Calculated properties

| Crystal | System | Method | Remark | Result |
|---|---|---|---|---|
| amorphous SiO2 surface bearing 4.1 OH groups per nm² | reaction [C2F3O2]* + MoO2Cl2 → Cl* + [C2F3O2]MoO2Cl at a full inhibitor layer of CF3COOH (bound by CF3COOH + OH* → C2O2F3* + H2O; 3.4 per nm²), less one molecule per cell,, supercell area 1.45 nm², p_gas = 10 Pa | transition-state theory on ωB97M-V//r2SCAN+rVV10 | not checked against measurements; an unconfirmed saddle; one patch of a glass that a learned potential made; the slab has a lower form; with estimated vibrations | base-10 logarithm of the unimolecular rate constant from the adsorbed state in s⁻¹ at 400 °C 0.5 |
| bare Ru(0001) slab | reaction [C5H14NSi]* + Hf(NEtMe)4 → NEtMe* + [C5H14NSi]Hf(NEtMe)3* (Hf(NEtMe)4 = tetrakis(ethylmethylamido)hafnium) at a full inhibitor layer of (dimethylamino)trimethylsilane (bound by SiMe3(NMe2) → SiC5H14N* + ½ H2; 1.9 per nm²), supercell area 1.57 nm², p_gas = 10 Pa | transition-state theory on rev-vdW-DF2//r2SCAN+rVV10 | not checked against measurements; from a constrained structure, not a true saddle; with estimated vibrations | base-10 logarithm of the unimolecular rate constant from the adsorbed state in s⁻¹ at 250 °C -17.5 |
| beta-Si3N4 (0001) with 6.0 OH and 6.0 NH groups per nm² | reaction O-H* + Ru(tmm)(CO)3 → O-Ru(CO)3(tmm·H)* (Ru(tmm)(CO)3 = tricarbonyl(trimethylenemethane)ruthenium) at a full inhibitor layer of bis(dimethylamino)dimethylsilane (bound by SiMe2(NMe2)2 + H* → SiC4H12N* + C2H7N; 2.0 per nm²), supercell area 1.50 nm², p_gas = 10 Pa | transition-state theory on HSE06-D3(BJ)//r2SCAN+rVV10 | not checked against measurements; a structure isn't fully relaxed; from a constrained structure, not a true saddle; the slab has a lower form; with estimated vibrations | base-10 logarithm of the unimolecular rate constant from the adsorbed state in s⁻¹ at 250 °C -27.3 |
| bare W(110) slab | reaction Mo(NMe2)4 → Mo(NMe2)3* + NMe2* (Mo(NMe2)4 = tetrakis(dimethylamido)molybdenum) at a full inhibitor layer of acetic acid (bound by AcOH → C2H3O2* + ½ H2; 7.4 per nm²), supercell area 1.48 nm², p_gas = 10 Pa | transition-state theory on optB88-vdW//r2SCAN+rVV10 | not checked against measurements; from a constrained structure, not a true saddle; the inhibitors move aside, over an unknown barrier; with estimated vibrations | base-10 logarithm of the unimolecular rate constant from the adsorbed state in s⁻¹ at 250 °C -69.9 |
| amorphous HfO2 surface bearing 6.7 OH groups per nm² | reaction [C5H7O2]* + HfI4 → I* + [C5H7O2]HfI3* at a full inhibitor layer of acetylacetone (enol) (bound by Hacac + OH* → C5H7O2* + H2O; 3.3 per nm²), less one molecule per cell,, supercell area 1.19 nm², p_gas = 10 Pa | transition-state theory on optB88-vdW//r2SCAN+rVV10 | not checked against measurements; from a constrained structure, not a true saddle; one patch of a glass that a learned potential made; the constraint may raise the top; with estimated vibrations | base-10 logarithm of the unimolecular rate constant from the adsorbed state in s⁻¹ at 250 °C -5.2 |
| amorphous Al2O3 with 7.2 OH per nm² | reaction [C2H5O]* + Ru(EtCp)2 → EtCp* + [C2H5O]Ru(EtCp) (Ru(EtCp)2 = bis(ethylcyclopentadienyl)ruthenium) at a full inhibitor layer of ethanol (bound by EtOH + OH* → C2H5O* + H2O; 5.4 per nm²), less one molecule per cell,, 1.11 nm² cell, gas at 10 Pa | transition-state theory on ωB97M-V//r2SCAN+rVV10 | not checked against measurements; a higher saddle may lie on the way; from a constrained structure, not a true saddle; one patch of a glass that a learned potential made; the products lie above the transition state; the slab has a lower form; with estimated vibrations | base-10 logarithm of the unimolecular rate constant from the adsorbed state in s⁻¹ at 250 °C -29.9 |
| bare Mo(110) slab | reaction SiH3(NiPr2) → SiH3* + NiPr2* (SiH3(NiPr2) = (diisopropylamino)silane) at a full inhibitor layer of butanethiol (bound by BuSH → C4H9S* + ½ H2; 5.9 per nm²), less one molecule per cell,, supercell area 1.54 nm², p_gas = 10 Pa | transition-state theory on rev-vdW-DF2//r2SCAN+rVV10 | not checked against measurements; from a constrained structure, not a true saddle; the inhibitors move aside, over an unknown barrier; with estimated vibrations | base-10 logarithm of the unimolecular rate constant from the adsorbed state in s⁻¹ at 250 °C -14.0 |
| amorphous Ta2O5 surface bearing 4.7 OH groups per nm² | reaction O-H* + MoO2Br2 → O-MoOBr2(OH)*, supercell area 1.27 nm², p_gas = 10 Pa | transition-state theory on HSE06-D3(BJ)//r2SCAN+rVV10 | r2SCAN+rVV10 missed its lab check on sticking probabilities; a higher saddle may lie on the way; includes a surface proton's move; one patch of a glass that a learned potential made; other bonds change too; the slab has a lower form; with estimated vibrations | base-10 logarithm of the unimolecular rate constant from the adsorbed state in s⁻¹ at 250 °C 10.7 |
| bare Cu(111) slab | reaction Ru(tmm)(CO)3 → Ru(tmm)(CO)2* + CO* (Ru(tmm)(CO)3 = tricarbonyl(trimethylenemethane)ruthenium) at a full inhibitor layer of butanethiol (bound by BuSH → C4H9S* + ½ H2; 6.1 per nm²), less one molecule per cell,, supercell area 1.48 nm², p_gas = 10 Pa | transition-state theory on rev-vdW-DF2//r2SCAN+rVV10 | not checked against measurements; from a constrained structure, not a true saddle; the inhibitors move aside, over an unknown barrier; with estimated vibrations | base-10 logarithm of the unimolecular rate constant from the adsorbed state in s⁻¹ at 250 °C -15.7 |